First-principles data

- Cu2CoCrO4 in C2/m, +2.4% biaxial strain parallel to (001), zero out-of-plane strain: GGA-PBEsol mean distance to the nearest neighbour 1.874 Å, shortest distance from O to its first shell of neighbours 1.842 Å, longest distance from O to its first shell of neighbours 1.988 Å
- Y2Si3Al3 in Pmmm: optB88-vdW volume 18.8 Å³/atom
- ordered In0.5Al0.5P in P-4m2, under biaxial strain of +1.5% in the (110) plane: r²SCAN energy relative to the unstrained cell 3.550 meV/atom, mean in-plane stress, positive in tension 1.642 GPa
- CaAgSb in P63mc: GGA-PBEsol shear modulus (Hill average) 33.07 GPa, Young's modulus (Hill average) 83.44 GPa, elastic constant C11 114.8 GPa, elastic constant C12 57.75 GPa, elastic constant C13 29.85 GPa, elastic constant C33 79.28 GPa
- ordered CoSi0.5Ge1.5 in Pn-3m: GGA-PBEsol energy of formation -0.27 eV/atom
- LaSc2N in R-3m: HSE volume 20.7 Å³/atom
- TiPd2O6 in P-31m: r²SCAN energy of formation -1.34 eV/atom
- ErAuCu4 in F-43m, under biaxial strain of -2.4% in the (001) plane: GGA-PBEsol volume 14.0 Å³/atom
- B4N2PAs in R3m, +2.4% uniaxial strain along [11-20], other dimensions held: SevenNet-l3i5 (machine-learned potential) energy relative to the unstrained cell 3.222 meV/atom, uniaxial stress, positive in tension 4.379 GPa
- InGaSSe in R3m, under biaxial strain of -1% in the (0001) plane: PBEsol+D3(BJ)+SOC calculated band gap 0.71 eV
- Ti2Si in I4/mcm: r²SCAN volume 15.4 Å³/atom
- Na2GeBr2Cl2 in Cmmm: revTPSS mean electron mass 0.55 m_e
- GeSn4SeTe4 in I4mm: optB88-vdW hole mass (harmonic mean over directions) 0.131 m_e
- CdZnSeTe in R3m: GGA-PBEsol calculated band gap 0.00 eV
- CdCo2P2 in I4/mmm, under biaxial strain of +0.75% in the (100) plane: MACE-MPA-0 (machine-learned potential) energy relative to the unstrained cell 0.826 meV/atom, mean in-plane stress, positive in tension 1.307 GPa
- TiCu3 in Fm-3m: MACE-MPA-0 (machine-learned potential) shear modulus (Hill average) 34.99 GPa, Young's modulus (Hill average) 97.05 GPa, Poisson's ratio (Hill average) 0.387